DFT results

crystal	space group	functional	result
MgRhGe	P4/nmm	DFT (r2SCAN)	electrical resistivity of a square nanowire 8 nm wide at 300 K (r2SCAN) 40.1 μΩ-cm
Cs2Co2PtTe6	P21/c, No. 14	DFT (PBEsol)	crystal density 6.56 g cm⁻³; energy relative to competing phases 48 meV atom⁻¹